First-principles data

When the reaction MoH* + H* → Mo* + H2* on Mo(321) is calculated with optB88-vdW//rev-vdW-DF2 (remark: this method puts whole depositions too far uphill), the ΔE of reaction with adsorbates at infinite separation is 1.00 eV.
When the reaction cyclo[CH(O)CH2CHCHCHCH]* + O* → cyclo[CCHCH2CH(O)CHCH]* + OH* on Ru(10-15) is calculated with RPBE//rev-vdW-DF2 (remark: not checked against measurements), the ΔE of reaction with adsorbates at infinite separation is 0.67 eV.
When the reaction benzaldehyde → C7H6O* (in which its C bonds to the surface's N) on TiN (100), bare (1.16 nm² supercell) is calculated with optB88-vdW//r2SCAN+rVV10 (remark: not checked against measurements), the reaction energy with the products still adsorbed, referenced to the separated reactants is -1.21 eV.
When the reaction Ti(CH3)2Cp2* → Ti(CH2)(CH3)Cp2* + H* on Al-terminated Al3Ti(110) is calculated with RPBE//rev-vdW-DF2 (remark: this method puts whole depositions too far uphill), the ΔE of reaction with adsorbates at infinite separation is 0.45 eV.
When the dissociation of HF* into F* and H* on Si-terminated C49 TiSi2(021) (lattice parameters a < c < b) is calculated with RPBE//rev-vdW-DF2 (remark: not checked against measurements), the ΔE of reaction with adsorbates at infinite separation is -1.22 eV.
We ran r2SCAN+rVV10 on the reaction O-H* + Hf(MeCp)2Me2 → O-Hf(MeCp)Me2* + MeCpH (Hf(MeCp)2Me2 = dimethylbis(methylcyclopentadienyl)hafnium) at a full inhibitor layer of acetic acid (bound by AcOH + OH* → C2H3O2* + H2O; 6.7 per nm²), less one molecule per cell, on a-HfO2 with an OH site density of 6.7 sites/nm² (1.19 nm² supercell) (remark: not checked against measurements; a surface atom is drawn up, over an unknown barrier; one patch of a glass that a learned potential made) and found that its reaction energy with the products still adsorbed, referenced to the separated reactants is 0.10 eV and its reaction energy to the fully separated products, referenced to the separated reactants is 0.29 eV.
We ran r2SCAN+rVV10 on the reaction Hf-O + NH3 → Hf-NH2 + H-O of one molecule with one Hf-O bond in HfSiO4 in the amorphous state (attack on the Hf of an HfO6 unit at one 1.93 Å bond chosen for a low saddle point, leaving O shared by 2 Hf with a bridging angle of 144°) (remark: this method missed its lab check on reaction energies; a learned potential made the glass; other bonds change too; the search is unsure in glasses with a metal; the attacked bond doesn't fully break) and found that its energy of reaction from the separated gas molecule and glass, negative when energetically favored is -0.94 eV.
When the reaction MoO2Cl2 → MoOCl2* + O* at a full inhibitor layer of pyridine (bound by pyridine → C5H4N* + ½ H2; 4.7 per nm²) on pristine W(110) (1.48 nm² supercell) is calculated with r2SCAN+rVV10 (remark: not checked against measurements; the inhibitors move aside, over an unknown barrier), the reaction energy with the products still adsorbed, referenced to the separated reactants is -2.20 eV.